Simulation summary

| compound | space group | system | functional | result |
|---|---|---|---|---|
| Hg1 Se3 Zn2 | Cc, No. 9 | - | r2SCAN | magnetic moment 0.00 μB/atom |
| Ba7 Mo4 O19 | C2/m, No. 12 | - | r2SCANh | volume 14.7 Å³/atom |
| In1 Te2 Y1 | R3̄m, No. 166 | (0001) facet | r2SCAN+rVV10 | ionization potential 3.88 eV |
| Nb1 Sc1 Tc1 | P4/nmm, No. 129 | - | r2SCAN+rVV10 | magnetic moment 0.00 μB/atom |
| Na1 Se4 Sn3 | I4/mmm, No. 139 | (101) facet | r2SCAN+rVV10 | work function 4.33 eV |
| In1 Te2 Y3 | Immm, No. 71 | - | r2SCAN | bulk modulus 58 GPa |
| Sc4Pd3Cu | P4/mmm | - | linear response in PBEsol | electron-phonon coupling λ 0.35 |
| Ag3 Nd1 Pd2 | Imm2, No. 44 | - | Meep, on r2SCAN | wire grid's extinction ratio at 365 nm 20.7 dB; wire grid's transmittance at 365 nm 64 % |
| CuIn3Sb2Te2 | P-4m2 | - | r2SCAN+rVV10 | magnetic moment 0.00 μB/atom |
| O5 Rb1 Ta1 Ti1 | Pnma, No. 62 | - | HSE06 | formation energy -2.91 eV/atom |
| Cu₃(PO₄)₂ (copper(II) phosphate) | P1̄, No. 2 | - | Boltzmann equation in r2SCAN+U | share of the lattice thermal conductivity that is tunnelling between modes at 300 K by the Boltzmann equation in r2SCAN+U 6.21 %; mean width of the phonons, as a share of their frequency, at 300 K by the Boltzmann equation in r2SCAN+U 2.28 % |
| Cu2ZnGeTe2S2 | P21212 | - | HSE06 | computed least direct gap 0.86 eV; computed band gap with spin-orbit coupling 0.76 eV |